Computed values

Within r2SCAN, La2NiIr3 (R-3m, #166) is found to have a La 5d partial density of states at the Fermi level per eV per La atom of 0.37, a La 4f partial density of states at the Fermi level per eV per La atom of 0.058, a Ni 3d partial density of states at the Fermi level per eV per Ni atom of 0.66 and an Ir 5d partial density of states at the Fermi level per eV per Ir atom of 0.48.

Ti2ReB2 (P4/mbm, #127) was studied in r2SCAN, where its Ti 3d partial density of states at the Fermi level per eV per Ti atom equals 0.28, its Re 5d partial density of states at the Fermi level per eV per Re atom equals 0.25 and its B 2p partial density of states at the Fermi level per eV per B atom equals 0.083.

SrFe2B6 (Immm, #71) was studied in r2SCAN, where its Sr 4d partial density of states at the Fermi level per eV per Sr atom equals 0.13, its Fe 3d partial density of states at the Fermi level per eV per Fe atom equals 0.54 and its B 2p partial density of states at the Fermi level per eV per B atom equals 0.11.

Ti2Au8Al (Immm, #71) was studied in r2SCAN, where its Ti 3d partial density of states at the Fermi level per eV per Ti atom equals 1.66, its Au 5d partial density of states at the Fermi level per eV per Au atom equals 0.095 and its Al 3p partial density of states at the Fermi level per eV per Al atom equals 0.20.

Within r2SCAN, PdCuSi (P4/nmm) is found to have a Pd 4d partial density of states at the Fermi level per eV per Pd atom of 0.24, a Cu 3d partial density of states at the Fermi level per eV per Cu atom of 0.13 and a Si 3p partial density of states at the Fermi level per eV per Si atom of 0.46.

K3Cr3TaSe8 (R-3m, #166) was studied in r2SCAN+rVV10, where its Cr 3d partial density of states at the Fermi level per eV per Cr atom equals 0.17, its Ta 5d partial density of states at the Fermi level per eV per Ta atom equals 1.30 and its Se 4p partial density of states at the Fermi level per eV per Se atom equals 0.057.

Within r2SCAN, NiRhPtSn (F-43m, #216) is found to have a Ni 3d partial density of states at the Fermi level per eV per Ni atom of 1.61, a Rh 4d partial density of states at the Fermi level per eV per Rh atom of 0.78, a Pt 5d partial density of states at the Fermi level per eV per Pt atom of 0.36, a Sn 5s partial density of states at the Fermi level per eV per Sn atom of 0.016 and a Sn 5p partial density of states at the Fermi level per eV per Sn atom of 0.25.

Within r2SCAN, AcTiAsO2 (Cmcm) is found to have an Ac 6d partial density of states at the Fermi level per eV per Ac atom of 0.001, an Ac 5f partial density of states at the Fermi level per eV per Ac atom of 0.001, a Ti 3d partial density of states at the Fermi level per eV per Ti atom of 0.018, an As 4s partial density of states at the Fermi level per eV per As atom of 0.00, an As 4p partial density of states at the Fermi level per eV per As atom of 0.031 and an O 2p partial density of states at the Fermi level per eV per O atom of 0.002.

Within r2SCAN, SrNi5Ge2 (Immm, #71) is found to have a Sr 4d partial density of states at the Fermi level per eV per Sr atom of 0.41, a Ni 3d partial density of states at the Fermi level per eV per Ni atom of 0.59, a Ge 4s partial density of states at the Fermi level per eV per Ge atom of 0.029 and a Ge 4p partial density of states at the Fermi level per eV per Ge atom of 0.45.

Sc4TiAl3 (P4/mmm) was studied in r2SCAN, where its Sc 3d partial density of states at the Fermi level per eV per Sc atom equals 0.60, its Ti 3d partial density of states at the Fermi level per eV per Ti atom equals 0.36 and its Al 3p partial density of states at the Fermi level per eV per Al atom equals 0.16.

Within r2SCAN, NiPd3Al4 (P4/mmm) is found to have a Ni 3d partial density of states at the Fermi level per eV per Ni atom of 0.47, a Pd 4d partial density of states at the Fermi level per eV per Pd atom of 0.20 and an Al 3p partial density of states at the Fermi level per eV per Al atom of 0.28.

Within r2SCAN, Ta12O29(AsO4) (C2, #5) is found to have a Ta 5d partial density of states at the Fermi level per eV per Ta atom of 0.002, an As 4s partial density of states at the Fermi level per eV per As atom of 0.00, an As 4p partial density of states at the Fermi level per eV per As atom of 0.001 and an O 2p partial density of states at the Fermi level per eV per O atom of 0.24.

Within r2SCAN, CaMn6AlGe5 (Cm, #8) is found to have a Ca 3d partial density of states at the Fermi level per eV per Ca atom of 0.22, a Mn 3d partial density of states at the Fermi level per eV per Mn atom of 0.52, an Al 3p partial density of states at the Fermi level per eV per Al atom of 0.24, a Ge 4s partial density of states at the Fermi level per eV per Ge atom of 0.020 and a Ge 4p partial density of states at the Fermi level per eV per Ge atom of 0.22.

Within r2SCAN, Gd2YMg3AgAu2 (Amm2, #38) is found to have a Gd 5d partial density of states at the Fermi level per eV per Gd atom of 1.12, a Gd 4f partial density of states at the Fermi level per eV per Gd atom of 0.059, an Y 4d partial density of states at the Fermi level per eV per Y atom of 1.20, an Ag 4d partial density of states at the Fermi level per eV per Ag atom of 0.035 and an Au 5d partial density of states at the Fermi level per eV per Au atom of 0.063.

Ba3LaS4 (Cmmm, #65) was studied in r2SCAN+rVV10, where its Ba 5d partial density of states at the Fermi level per eV per Ba atom equals 0.38, its La 5d partial density of states at the Fermi level per eV per La atom equals 0.66, its La 4f partial density of states at the Fermi level per eV per La atom equals 0.094 and its S 3p partial density of states at the Fermi level per eV per S atom equals 0.027.

Within r2SCAN, ZrNi3P2 (C2/m, #12) is found to have a Zr 4d partial density of states at the Fermi level per eV per Zr atom of 0.73, a Ni 3d partial density of states at the Fermi level per eV per Ni atom of 0.53 and a P 3p partial density of states at the Fermi level per eV per P atom of 0.20.

V4SnGeN2 (P-6m2) was studied in r2SCAN, where its V 3d partial density of states at the Fermi level per eV per V atom equals 1.13, its Sn 5s partial density of states at the Fermi level per eV per Sn atom equals 0.014, its Sn 5p partial density of states at the Fermi level per eV per Sn atom equals 0.18, its Ge 4s partial density of states at the Fermi level per eV per Ge atom equals 0.012, its Ge 4p partial density of states at the Fermi level per eV per Ge atom equals 0.18 and its N 2p partial density of states at the Fermi level per eV per N atom equals 0.14.

Within r2SCAN+rVV10, Li3Cr2UTe6 (C2/m, #12) is found to have a Cr 3d partial density of states at the Fermi level per eV per Cr atom of 0.16, a U 6d partial density of states at the Fermi level per eV per U atom of 0.027, a U 5f partial density of states at the Fermi level per eV per U atom of 0.27, a Te 5s partial density of states at the Fermi level per eV per Te atom of 0.004 and a Te 5p partial density of states at the Fermi level per eV per Te atom of 0.055.

Pr2Pt2In (P4/mbm, #127) was studied in r2SCAN, where its Pr 5d partial density of states at the Fermi level per eV per Pr atom equals 0.72, its Pt 5d partial density of states at the Fermi level per eV per Pt atom equals 0.20, its In 5s partial density of states at the Fermi level per eV per In atom equals 0.053 and its In 5p partial density of states at the Fermi level per eV per In atom equals 0.71.

Zr6Ru7Ga16 (Fm-3m) was studied in r2SCAN, where its Zr 4d partial density of states at the Fermi level per eV per Zr atom equals 0.77, its Ru 4d partial density of states at the Fermi level per eV per Ru atom equals 0.55, its Ga 4s partial density of states at the Fermi level per eV per Ga atom equals 0.045 and its Ga 4p partial density of states at the Fermi level per eV per Ga atom equals 0.16.

La5Au4Ga (P4/mmm, #123) was studied in r2SCAN, where its La 5d partial density of states at the Fermi level per eV per La atom equals 0.89, its La 4f partial density of states at the Fermi level per eV per La atom equals 0.11, its Au 5d partial density of states at the Fermi level per eV per Au atom equals 0.081, its Ga 4s partial density of states at the Fermi level per eV per Ga atom equals 0.034 and its Ga 4p partial density of states at the Fermi level per eV per Ga atom equals 0.32.

Ti2MoFe5B2 (P4/mbm, #127) was studied in r2SCAN, where its Ti 3d partial density of states at the Fermi level per eV per Ti atom equals 0.10, its Mo 4d partial density of states at the Fermi level per eV per Mo atom equals 0.088, its Fe 3d partial density of states at the Fermi level per eV per Fe atom equals 0.10 and its B 2p partial density of states at the Fermi level per eV per B atom equals 0.017.

Within r2SCAN, Ni3VS4 (P-43m, #215) is found to have a Ni 3d partial density of states at the Fermi level per eV per Ni atom of 0.55, a V 3d partial density of states at the Fermi level per eV per V atom of 0.23 and a S 3p partial density of states at the Fermi level per eV per S atom of 0.11.

Within r2SCAN, ScGa2Al3 (C2/c, #15) is found to have a Sc 3d partial density of states at the Fermi level per eV per Sc atom of 0.63, a Ga 4s partial density of states at the Fermi level per eV per Ga atom of 0.067, a Ga 4p partial density of states at the Fermi level per eV per Ga atom of 0.27 and an Al 3p partial density of states at the Fermi level per eV per Al atom of 0.21.

Within r2SCAN, V6FeCo (P4/mmm, #123) is found to have a V 3d partial density of states at the Fermi level per eV per V atom of 0.50, a Fe 3d partial density of states at the Fermi level per eV per Fe atom of 0.35 and a Co 3d partial density of states at the Fermi level per eV per Co atom of 0.31.

La2Zn3Ge6 (Cmcm, #63) was studied in r2SCAN, where its La 5d partial density of states at the Fermi level per eV per La atom equals 0.41, its La 4f partial density of states at the Fermi level per eV per La atom equals 0.076, its Zn 3d partial density of states at the Fermi level per eV per Zn atom equals 0.008, its Ge 4s partial density of states at the Fermi level per eV per Ge atom equals 0.029 and its Ge 4p partial density of states at the Fermi level per eV per Ge atom equals 0.18.

Within r2SCAN, Y2ScIn (P21/m, #11) is found to have an Y 4d partial density of states at the Fermi level per eV per Y atom of 0.67, a Sc 3d partial density of states at the Fermi level per eV per Sc atom of 0.76, an In 5s partial density of states at the Fermi level per eV per In atom of 0.012 and an In 5p partial density of states at the Fermi level per eV per In atom of 0.25.

Within r2SCAN, MoCrNiRu (Pmmm, #47) is found to have a Mo 4d partial density of states at the Fermi level per eV per Mo atom of 0.49, a Cr 3d partial density of states at the Fermi level per eV per Cr atom of 0.75, a Ni 3d partial density of states at the Fermi level per eV per Ni atom of 0.40 and a Ru 4d partial density of states at the Fermi level per eV per Ru atom of 0.53.

Within r2SCAN, NiCu3 (Imm2) is found to have a Ni 3d partial density of states at the Fermi level per eV per Ni atom of 0.93 and a Cu 3d partial density of states at the Fermi level per eV per Cu atom of 0.13.

Within r2SCAN, Sc2Ru12P7 (P-6) is found to have a Sc 3d partial density of states at the Fermi level per eV per Sc atom of 0.45, a Ru 4d partial density of states at the Fermi level per eV per Ru atom of 0.60 and a P 3p partial density of states at the Fermi level per eV per P atom of 0.14.

Within r2SCAN, ScRh2Sn (I4/mmm) is found to have a Sc 3d partial density of states at the Fermi level per eV per Sc atom of 0.27, a Rh 4d partial density of states at the Fermi level per eV per Rh atom of 0.28, a Sn 5s partial density of states at the Fermi level per eV per Sn atom of 0.017 and a Sn 5p partial density of states at the Fermi level per eV per Sn atom of 0.24.

Y3Sc2Mg (P4/mmm) was studied in r2SCAN, where its Y 4d partial density of states at the Fermi level per eV per Y atom equals 0.62 and its Sc 3d partial density of states at the Fermi level per eV per Sc atom equals 0.81.